DFT results

Within r²SCAN, triclinic Pt<sub>7</sub>I<sub>8</sub>Br<sub>6</sub> (P1) is found to have a mean atomic volume of 33.3 Å³ per atom.

baddeleyite-type NbON (P2<sub>1</sub>/c) was studied in r²SCAN+rVV10, where its volumetric mass density equals 6.39 g/cm³, its energy above the convex hull of competing phases equals -77 meV/atom and its cohesive energy equals 6.86 eV atom⁻¹.

Within r²SCAN+rVV10, tetragonal KAuH<sub>3</sub> (P4/mbm) is found to have a bulk modulus K of 21 GPa.

BiSnTe3 (R-3) was studied in r²SCAN+rVV10, where its magnetic moment per atom equals 0.00 Bohr magnetons per atom.

orthorhombic Y<sub>2</sub>SbTe<sub>4</sub> (Cmcm) was studied in optB86b-vdW, where its E<sub>form</sub> equals -1.05 eV atom⁻¹.

Within r²SCAN, hexagonal ScW<sub>4</sub>C<sub>5</sub> (P6<sub>3</sub>/mmc) is found to have a magnetic moment per atom of 0.00 Bohr magnetons per atom.

Within r²SCAN, cubic K<sub>7</sub>PuB<sub>48</sub> (Pm-3m) (wavelength: 555, thickness: 200) is found to have an a* of 0.00, a CIELAB b* of -23, a chroma in the L*a*b* color space of 23, a total solar absorptance of a smooth, flat surface of 54 %, a visible light transmittance of a film 200 nm thick of 20 % and a hyperbolic window width ΔE of 0.00 eV.

Within r²SCAN, Ca3Hg3Sb4 (I-43d) (temperature: 300) is found to have a r2SCAN BTE lattice thermal conductivity along c at room temperature of 0.26 W/m-K.

The (10-12) surface of hexagonal Tc<sub>2</sub>Os<sub>3</sub>C (P6<sub>3</sub>/mmc) was studied in r²SCAN, where its surface energy σ equals 2.79 J/m^2.

orthorhombic Mo<sub>2</sub>O<sub>3</sub> (Pbcn) was studied in r²SCAN+U, where its E<sub>form</sub> equals -1.91 eV atom⁻¹.

Within r²SCAN+rVV10, the (01-1) surface of Pt3Hf3Re8Se12S16 (P-1) is found to have a surface energy σ of 0.94 J/m^2.

tetragonal LiZr<sub>2</sub>RhIrCuSn<sub>2</sub> (P-4m2) was studied in Boltzmann equation in r²SCAN+rVV10 (remark: without scattering by electrons), where its anisotropy factor κ<sub>lat</sub>(max)/κ<sub>lat</sub>(min) at room temperature from the BTE with the r2SCAN meta-GGA equals 1.14, its 300 K lattice thermal conductivity (LTC) in the lowest-κ direction from r2SCAN Boltzmann transport calculations equals 1.47 W/m-K and its orientation-averaged phonon thermal conductivity at room temperature from r²SCAN Boltzmann transport calculations equals 1.61 W/m-K.

Within r²SCAN's bands fitted to HSE06's (with spin-orbit coupling), rhombohedral TlYTe<sub>2</sub> (R-3m) (temperature: 600, bands: hse06, carriers: holes, doping: 19) is found to have a HSE06 band gap of the underlying bands, including spin–orbit coupling of 0.88 eV.

Within r²SCAN, Ti3B4N (R-3m) (spin-orbit: if heavy) is found to have a minimum over directions of the phonon-limited resistivity ρ at room temperature (r2SCAN, with SOC correction if any) of 17.65 micro-ohm cm, a r2SCAN electrical resistivity anisotropy ratio (max/min, including any SOC correction) of 1.38, a r2SCAN Ziman electron-phonon resistivity at 77 K, SOC-corrected where applicable of 1.05 micro-ohm cm, a temperature coefficient of the phonon-limited resistivity at room temperature of 0.482 % per K, a Drude relaxation time at room temperature (r2SCAN, with any spin-orbit correction) of 10.1 fs and a plasma energy ħω_p calculated with r2SCAN, including any SOC shift of 4.73 eV.

Hg2CdZnSe4 (P-42m) (temperature: 300, mass of: Se, mass: 32.1) was studied in Boltzmann equation in r²SCAN+rVV10, with Se's mass set to 32.1, where its average lattice thermal conductivity at room temperature (BTE, r2SCAN) with the atomic mass of one element changed equals 0.81 W/m-K, its phonon thermal conductivity κ<sub>ph</sub> in the highest-κ direction at room temperature, from the Boltzmann equation with r2SCAN and a modified mass for one element equals 0.93 W/m-K, its lattice thermal conductivity along the least conductive direction at room temperature (BTE, r2SCAN, one element's atomic mass modified) equals 0.57 W/m-K, its ratio of maximum to minimum directional lattice thermal conductivity at room temperature from the Boltzmann transport equation with r2SCAN and an altered atomic mass for one element equals 1.63, its isotopically pure average lattice thermal conductivity at room temperature (r2SCAN, BTE, one element's mass changed) equals 0.83 W/m-K and its mean phonon Γ/ω at room temperature (r2SCAN BTE, atomic mass of one species altered) equals 4.78 %.

Within r²SCAN+U, monoclinic LaCu<sub>2</sub>O<sub>4</sub> (C2/m) is found to have an energy above the convex hull of competing phases of 40 meV/atom.

triclinic Sc<sub>7</sub>Ti<sub>4</sub>N<sub>12</sub> (P-1) was studied in r²SCAN, where its magnetic moment per atom equals 0.00 Bohr magnetons per atom.

monoclinic NiMnIn<sub>2</sub>O<sub>6</sub> (P2<sub>1</sub>/c) was studied in r²SCAN+U, without spin-orbit coupling, over all directions, where its effective mass of electrons equals 1.57 m_0.

Within LDA, cubic Cu<sub>3</sub>In (Fm-3m) is found to have a magnetic moment per atom of 0.00 Bohr magnetons per atom.

Within r²SCANh, of the electrons alone, at long wavelengths, tetragonal Cu<sub>2</sub>BeSiTe<sub>4</sub> (I-4) is found to have a birefringence δ of 0.009 and a refractive index n of 3.035.

Cs3CuSiTe3Se (Cm) was studied in r²SCAN, where its calculated direct gap E<sub>g</sub>^dir equals 1.39 eV.

Within HSE06, trigonal MgPtTeO<sub>6</sub> (P-31c) is found to have a mean atomic volume of 11.3 Å³ per atom.

tetragonal AlSi<sub>2</sub> (I4<sub>1</sub>/amd) was studied in r²SCAN, where its mean atomic volume equals 21.9 Å³ per atom.

Ta7Ir6B8 (P6/m) was studied in Meep, on r²SCAN, where its contrast of the reticle's dense line/space pattern equals 94.8 % and its best focus (BF) difference between two pitches on the photomask equals 6.1 nm.

Within r²SCAN, K2NaAsSeS3 (Cm) is found to have a volumetric mass density of 2.72 g/cm³, an energy above the convex hull of competing phases of 7 meV/atom and a cohesive energy of 3.11 eV atom⁻¹.

rhombohedral Ti<sub>6</sub>NbCN<sub>6</sub> (R3m) (spin-orbit: if heavy) was studied in r²SCAN, where its logarithmic average phonon frequency ω<sub>log</sub> in r2SCAN, including any spin-orbit correction equals 31.1 meV, its clean-limit London penetration depth (r2SCAN, with any spin-orbit correction) equals 43 nm, its clean-limit coherence length (r2SCAN, with any SOC correction) equals 28 nm, its superconducting gap variation across the Fermi surface (r2SCAN, SOC-corrected where applicable) equals 32 % and its r2SCAN λ⟨ω²⟩ with spin-orbit correction where applied equals 1348 meV².

Within G0W0@r²SCAN, rhombohedral SnP<sub>2</sub>Se<sub>3</sub>S<sub>3</sub> (R3) is found to have a G₀W₀ onset energy for fast impact ionization by hot electrons of 4.9 eV, a calculated G0W0 quasiparticle gap used in the ionisation rate calculation of 1.72 eV, a G0W0 onset energy for rapid impact ionization by hot holes of 3.4 eV and a hot-electron lifetime 15 eV above the conduction band edge (G0W0) of 0.63 fs.

Within r²SCAN, monoclinic LiC<sub>5</sub> (C2/m) is found to have a mean atomic volume of 8.3 Å³ per atom.

Within r²SCAN, the (110) surface of cubic RbBaYWO<sub>6</sub> (F-43m) is found to have a surface energy σ of 1.21 J/m^2.

2H-MoS2 (P63/mmc) was studied in r²SCAN+rVV10, where its volumetric mass density equals 4.90 g/cm³, its energy above the convex hull of competing phases equals -258 meV/atom and its cohesive energy equals 5.04 eV atom⁻¹. When it is measured, the density is 5.06 g/cm³ (hexagonal, 298 K) and the cohesive energy is 5.18 eV per atom.

Within r²SCAN, YMn2H (yttrium manganese hydride) (C2/m) is found to have a volumetric mass density of 5.26 g/cm³, an energy above the convex hull of competing phases of 199 meV/atom, a cohesive energy of 3.39 eV atom⁻¹ and a total DOS at the Fermi energy of 0.59 per eV per atom.

rhombohedral Ta<sub>2</sub>V<sub>4</sub>O<sub>9</sub> (R-3c) was studied in r²SCAN+U, where its modulus of rigidity (G) equals 101 GPa and its modulus of elasticity in tension equals 259 GPa.